Simulation summary

Task: estimate the DFT (PBEsol) result for Si3As4 (P-43m).
Answer: Voigt–Reuss–Hill shear modulus 41.22 GPa, aggregate Young's modulus Y (VRH) 101.8 GPa, elastic constant C11 103.9 GPa, elastic constant C12 44.37 GPa and elastic constant C44 51.28 GPa

Task: estimate the MACE-MPA-0 (machine-learned potential) result for Lu2RuIr (Fm-3m).
Answer: Voigt–Reuss–Hill shear modulus 63.34 GPa, aggregate Young's modulus Y (VRH) 164.6 GPa, elastic constant C11 232.0 GPa, elastic constant C12 89.34 GPa, elastic constant C44 58.51 GPa and VRH Poisson's ratio 0.300

Task: estimate the r2SCAN meta-GGA result for AuGaSe2 (R-3m).
Answer: Voigt–Reuss–Hill shear modulus 14.86 GPa, aggregate Young's modulus Y (VRH) 41.37 GPa, elastic constant C11 80.95 GPa, elastic constant C12 32.90 GPa and elastic constant C13 40.04 GPa

Task: estimate the PET-OMat-S (machine-learned potential) result for ScBi2AlGaN5 (Cm).
Answer: Voigt–Reuss–Hill shear modulus 32.61 GPa, aggregate Young's modulus Y (VRH) 88.90 GPa, VRH Poisson's ratio 0.363, polycrystalline longitudinal sound velocity 4.689 km s⁻¹, aggregate shear-wave velocity VS 2.174 km s⁻¹ and θD from the mean sound velocity 294.6 K

Q: What does PET-MAD-S 1.6 (machine-learned potential) give for CdGa4Sb4Se (R3m)?
A: The Voigt–Reuss–Hill shear modulus is 25.90 GPa, the aggregate Young's modulus Y (VRH) is 65.83 GPa, the elastic constant C11 is 86.76 GPa, the elastic constant C12 is 29.93 GPa, the elastic constant C13 is 25.56 GPa and the elastic constant C33 is 95.48 GPa.

Task: estimate the GAM result for In4Al2SbAs5 (P3m1).
Answer: Voigt–Reuss–Hill shear modulus 26.02 GPa, aggregate Young's modulus Y (VRH) 64.80 GPa, elastic constant C11 78.29 GPa, elastic constant C12 28.35 GPa, elastic constant C13 18.17 GPa and elastic constant C33 95.83 GPa

Q: What does r2SCAN meta-GGA give for K2FeSe2 (Ibam)?
A: The Voigt–Reuss–Hill shear modulus is 11.27 GPa, the aggregate Young's modulus Y (VRH) is 29.46 GPa, the maximum atom-resolved spin moment is 3.428 μ_B, the VRH Poisson's ratio is 0.307, the polycrystalline longitudinal sound velocity is 3.477 km s⁻¹ and the aggregate shear-wave velocity VS is 1.835 km s⁻¹.

Task: estimate the PET-OMat-S (machine-learned potential) result for SrMnNiGe2 (C2).
Answer: Voigt–Reuss–Hill shear modulus 34.20 GPa, aggregate Young's modulus Y (VRH) 83.27 GPa, highest zone-center phonon frequency of the computed cell 257.5 1/cm, ΔE vs. I-4m2 order 19.45 meV per atom, VRH Poisson's ratio 0.217 and polycrystalline longitudinal sound velocity 3.915 km s⁻¹

Q: What does PET-OMAD-S (machine-learned potential) give for PbHgSe2 (P3m1)?
A: The Voigt–Reuss–Hill shear modulus is 12.64 GPa, the aggregate Young's modulus Y (VRH) is 34.59 GPa, the elastic constant C11 is 66.21 GPa, the elastic constant C12 is 31.94 GPa, the elastic constant C13 is 31.79 GPa and the elastic constant C33 is 68.80 GPa.

Q: What does r2SCAN meta-GGA give for Hf3Pt5 (Pbam)?
A: The Voigt–Reuss–Hill shear modulus is 40.67 GPa, the aggregate Young's modulus Y (VRH) is 114.6 GPa, the VRH Poisson's ratio is 0.408, the polycrystalline longitudinal sound velocity is 3.822 km s⁻¹, the aggregate shear-wave velocity VS is 1.504 km s⁻¹ and the θD from the mean sound velocity is 195.7 K.

Task: estimate the PET-OMAD-S (machine-learned potential) result for NaGaS2 (I-42d).
Answer: Voigt–Reuss–Hill shear modulus 13.92 GPa, aggregate Young's modulus Y (VRH) 36.82 GPa, elastic constant C11 75.52 GPa, elastic constant C12 28.77 GPa, elastic constant C13 29.12 GPa and elastic constant C33 29.71 GPa

Task: estimate the PET-OMat-S (machine-learned potential) result for EuNi (Cmcm).
Answer: Voigt–Reuss–Hill shear modulus 23.54 GPa, aggregate Young's modulus Y (VRH) 60.01 GPa, VRH Poisson's ratio 0.275, polycrystalline longitudinal sound velocity 3.120 km s⁻¹, aggregate shear-wave velocity VS 1.740 km s⁻¹ and θD from the mean sound velocity 204.3 K

Task: estimate the PET-OMat-S (machine-learned potential) result for HfZrNbN3 (P3m1).
Answer: Voigt–Reuss–Hill shear modulus 121.3 GPa, aggregate Young's modulus Y (VRH) 314.0 GPa, elastic constant C11 401.8 GPa, elastic constant C12 156.8 GPa, elastic constant C13 203.4 GPa and elastic constant C33 364.0 GPa

Task: estimate the MACE-MPA-0 (machine-learned potential) result for ordered Hf0.5Zr0.5Co2 (P-3m1).
Answer: Voigt–Reuss–Hill shear modulus 44.73 GPa, aggregate Young's modulus Y (VRH) 123.1 GPa, elastic constant C11 233.2 GPa, elastic constant C12 139.6 GPa, elastic constant C13 127.6 GPa and elastic constant C33 229.7 GPa

Q: What does DFT (PBEsol) give for LuF3 (P6_3/m) (at the lattice parameters of NpF3)?
A: The Voigt–Reuss–Hill shear modulus is 14.11 GPa, the aggregate Young's modulus Y (VRH) is 36.94 GPa, the elastic constant C11 is 64.73 GPa, the elastic constant C12 is 15.22 GPa and the elastic constant C13 is 23.13 GPa.

Q: What does SevenNet-l3i5 (machine-learned potential) give for Ba2CdWO6 (Fm-3m) (at the lattice parameters of Ba2ZnWO6)?
A: The Voigt–Reuss–Hill shear modulus is 63.29 GPa, the aggregate Young's modulus Y (VRH) is 169.7 GPa, the elastic constant C11 is 284.0 GPa, the elastic constant C12 is 123.9 GPa, the elastic constant C44 is 54.06 GPa and the VRH Poisson's ratio is 0.341.

Q: What does PET-MAD-S 1.6 (machine-learned potential) give for Nb3Ga4 (Immm)?
A: The Voigt–Reuss–Hill shear modulus is 67.41 GPa, the aggregate Young's modulus Y (VRH) is 175.0 GPa, the VRH Poisson's ratio is 0.298, the polycrystalline longitudinal sound velocity is 5.396 km s⁻¹, the aggregate shear-wave velocity VS is 2.895 km s⁻¹ and the θD from the mean sound velocity is 378.5 K.

Task: estimate the PET-OMat-S (machine-learned potential) result for Cr3IrN (Pm-3m).
Answer: Voigt–Reuss–Hill shear modulus 131.2 GPa, aggregate Young's modulus Y (VRH) 330.4 GPa, elastic constant C11 452.2 GPa, elastic constant C12 116.2 GPa, elastic constant C44 111.2 GPa and VRH Poisson's ratio 0.259

Task: estimate the PET-OMat-S (machine-learned potential) result for Sc3BiN (Pm-3m) (at the lattice parameters of Sc3InN).
Answer: Voigt–Reuss–Hill shear modulus 41.12 GPa, aggregate Young's modulus Y (VRH) 108.6 GPa, elastic constant C11 150.4 GPa, elastic constant C12 76.10 GPa, elastic constant C44 43.98 GPa and VRH Poisson's ratio 0.321

Q: What does DFT (PBEsol) give for InSbO4 (Cmmm) (at the lattice parameters of BiSbO4)?
A: The Voigt–Reuss–Hill shear modulus is 55.11 GPa, the aggregate Young's modulus Y (VRH) is 130.1 GPa, the VRH Poisson's ratio is 0.180, the polycrystalline longitudinal sound velocity is 4.929 km s⁻¹, the aggregate shear-wave velocity VS is 3.078 km s⁻¹ and the θD from the mean sound velocity is 415.9 K.

Q: What does SevenNet-l3i5 (machine-learned potential) give for Ni3Ag2Cu2 (I4mm)?
A: The Voigt–Reuss–Hill shear modulus is 46.09 GPa, the aggregate Young's modulus Y (VRH) is 124.4 GPa, the elastic constant C11 is 215.3 GPa, the elastic constant C12 is 88.56 GPa, the elastic constant C13 is 121.7 GPa and the elastic constant C33 is 151.2 GPa.

Q: What does PET-OMat-S (machine-learned potential) give for InSnAs (I4mm)?
A: The Voigt–Reuss–Hill shear modulus is 9.05 GPa, the aggregate Young's modulus Y (VRH) is 24.49 GPa, the elastic constant C11 is 50.99 GPa, the elastic constant C12 is 41.00 GPa, the elastic constant C13 is 13.21 GPa and the elastic constant C33 is 33.49 GPa.

Q: What does PET-MAD-S 1.6+D3(BJ) (machine-learned potential) give for AgHgPS4 (I-4)?
A: The Voigt–Reuss–Hill shear modulus is 9.51 GPa, the aggregate Young's modulus Y (VRH) is 26.09 GPa, the elastic constant C11 is 36.98 GPa, the elastic constant C12 is 28.79 GPa, the elastic constant C13 is 33.69 GPa and the elastic constant C33 is 50.04 GPa.

Task: estimate the DFT-LDA result for BaSrS2O8 (P-3m1).
Answer: Voigt–Reuss–Hill shear modulus 25.89 GPa, aggregate Young's modulus Y (VRH) 69.40 GPa, elastic constant C11 106.3 GPa, elastic constant C12 57.83 GPa and elastic constant C13 53.73 GPa